Simulation summary

We ran PBEsol on the (0 1 0) Co2Fe3Mn surface (space group Cmmm) (thickness t = 17.9 Å) and found that its surface energy is 2.79 J/m2.

When a neutral Hf-site vacancy (V_Hf) (14-fold site) in Hf6In2Pt (space group P-62m) (27-atom host supercell, chemical potentials taken from the elemental phases) is calculated with HSE06 (remark: doubtful: it includes the strain energy of another functional's geometry), the formation energy is 2.87 eV.

When a neutral Cu-on-Li antisite in LiSr2CuO4 (space group P4/mmm) (32-atom cell, from the pure elements) is calculated with r²SCAN, the formation energy is 1.90 eV.

We ran PBEsol+D3(BJ) on a neutral In vacancy in LiInS2 (space group Pna21) (32-atom cell) and found that its net spin moment of the cell is 1 μB and its largest spin moment on one atom is 0.264 μB.

We ran optB88-vdW on O on the N site (O_N) (next to 2 W and 3 Zr) in N2WZr (space group P-6m2) (sublattice concentration 1/16) and found that its density of states within about 0.4 eV of the Fermi level is 0.396 states/eV per atom.

We ran TM on Y8CuTe4Se3 (space group R-3m) and found that its density of states within about 0.4 eV of the Fermi level is 0.484 states/eV per atom.

We ran BEEF-vdW on Ca4GaP (space group P4/mmm) and found that its density of states within about 0.4 eV of the Fermi level is 0.471 states/eV per atom.

We ran WC on the (0 0 1) BaGe4Pd4 surface (space group I4/m) (thickness t = 7.2 Å) (remark: doubtful: it includes the strain energy of another functional's geometry) and found that its surface energy is 0.83 J/m2.

When Ga on the Al site (Ga_Al) (site 2 of 3) in Al3InN2P2 (space group P3m1) (sublattice concentration 1/12) is calculated with HSE06 (remark: doubtful: it includes the strain energy of another functional's geometry), the substitution energy is 1.12 eV.

When Ba2CuLiSe6Y2 (space group Pm) is calculated with r²SCAN, the shear modulus (Hill average) is 27.12 GPa, the Young's modulus (Hill average) is 67.98 GPa, the highest zone-centre vibration of the computed cell is 380.5 cm⁻¹, the energy of mixing from BaYCuSe3 and BaYLiSe3 in the P21/m structure is -3.221 meV/atom, the Poisson's ratio (Hill average) is 0.253 and the longitudinal speed of sound in a polycrystal is 4.052 km/s.

When the (1 1 0) C3O2Zr6 surface (space group C2/m) (thickness t = 14.1 Å) is calculated with PBEsol, the work function is 3.29 eV.

When AuSr2 (space group Pnnm) is calculated with BLYP (remark: doubtful: it includes the strain energy of another functional's geometry), the formation energy is -0.77 eV/atom.

When CoCuInBi (space group Pmn21) is calculated with r2SCAN+rVV10, the formation energy is 0.23 eV/atom.

When MgCd2S3 (space group Cmc21) is calculated with WC (remark: doubtful: it includes the strain energy of another functional's geometry), the formation energy is -0.93 eV/atom.

When B2MoTaW2 (space group Cmmm) is calculated with r2SCAN+SOC (remark: doubtful: it includes the strain energy of another functional's geometry), the formation energy is -0.40 eV/atom.

When a neutral Se-site vacancy (V_Se) (site 8 of 8) in ordered Cd0.875Zn0.125Se (space group Cm) (32-atom host supercell, chemical potentials taken from the elemental phases) is calculated with rev-vdW-DF2 (remark: doubtful: it includes the strain energy of another functional's geometry), the formation energy is 2.25 eV.